## Na2As7Te12 (C2/m)
r2SCAN results
volume: 29 Å3/atom

## ThZr2N (Cmmm)
r2SCAN results
net magnetization: 0.0 Bohr magnetons per atom

## rhombohedral KFe3(SO4)2(OH)6 (R-3m, #166)
r2SCAN+U results
calculated smallest valence-to-conduction band separation at the same k-point: 2.40 eV

## hexagonal RbNaSm2O4 (P63/mmc, #194)
r2SCAN results
total (electronic + ionic) dielectric constant ε_0 for screening of a point charge: 15.3

## monoclinic Cs23AlTh12Se36 (Cm, #8)
HSEsol results
calculated E_g (with SOC): 1.54 eV
ρ_calc: 5.46 g/cm³
decomposition energy (negative if stable): 20 meV/atom

## triclinic Bi2Ti5O13 (103) (P-1, #2)
r2SCAN+rVV10 results
surface energy σ: 1.1 J m⁻²

## hexagonal Hf2Hg (P63/mmc, #194)
r2SCAN results
E_form: 0.0 eV per atom

## orthorhombic Cu23O12 (P222, #16)
r2SCAN+U+rVV10 results
remark: the magnetic order is undecided
highest magnetic moment on any atom: 0.16 Bohr magnetons
saturation magnetic polarisation J_s: 0.03 T
abs(P(E_F)): 71 %
energetic preference for ferromagnetism over the lowest-lying alternative ordering: 0.0 meV per magnetic atom

## tetragonal Cs2Au2TiTe4 (P42/mcm, #132)
r2SCAN+rVV10 results
calculated E_g: 0.8 eV

## cubic La4IrCd6Sn6 (Im-3m, #229)
r2SCAN results
E_form: -0.5 eV per atom

## triclinic HoSbO4 (P-1, #2)
r2SCAN+rVV10 results
G: 72 GPa
E-modulus: 189 GPa

## monoclinic Pb31Se32S (C2/m, #12)
HSEsol results
ρ_calc: 8.25 g/cm³
decomposition energy (negative if stable): 33 meV/atom

## PdPt2Ag12Au21 (P-3m1), (0001) surface
r2SCAN results
adsorption energy of CO calculated with the r²SCAN functional: -0.33 eV
adsorption energy of COOH calculated with the r²SCAN functional: -0.31 eV
r2SCAN adsorption energy difference (CO minus COOH): -0.02 eV

## Ba3SrAg8Si4S16 (P222)
r2SCAN+rVV10 results
ρ_calc: 4.61 g/cm³
decomposition energy (negative if stable): 0 meV/atom
cohesive energy per atom: 4.25 eV per atom

## orthorhombic Bi2CoIrSe2 (P212121, #19)
HSE06 results
calculated E_g: 0.8 eV

## ScRh6SiAs3 (P-6m2), interstitial H
r2SCAN results
interstitial hydrogen binding energy: -0.47 eV
lattice volume expansion due to a single hydrogen interstitial: 3.1 Å³
H-induced change in net cell magnetic moment (one atom added): 0.00 Bohr magnetons

## triclinic Tl15Sr16AuBr32Cl16 (P1, #1)
r2SCAN+rVV10 results
remark: with spin-orbit coupling
decomposition energy (negative if stable): 72 meV/atom

## triclinic RbSr2GdSn12O16 (P1, #1)
r2SCAN results
G: 20 GPa
E-modulus: 51 GPa

## Bi3SbS6 (Pm)
HSE06 results
calculated smallest valence-to-conduction band separation at the same k-point: 1.61 eV

## orthorhombic Cs2LuF5 (Cmcm, #63)
r2SCAN results
volume: 24 Å3/atom

## tetragonal MnScN (P4/mmm, #123)
r2SCAN results
E_form: -1.4 eV per atom

## triclinic Cu2Al2W3MoO16 (P1, #1)
a search for surface states (r2SCAN) results
remark: may differ on a face or cut of like energy; a learned potential puts a cut that couldn't be used 0.25 J/m² lower
calculated electronic gap of the surface: 0.91 eV

## CoFe4Se4 (I4/m)
r2SCAN results
highest magnetic moment on any atom: 3.10 Bohr magnetons
saturation magnetic polarisation J_s: 0.00 T
abs(P(E_F)): 0.00 %
energetic preference for ferromagnetism over the lowest-lying alternative ordering: -27 meV per magnetic atom

## Y2Ac3Al3O12 (Ia-3d)
HSE06 results
calculated smallest valence-to-conduction band separation at the same k-point: 4.73 eV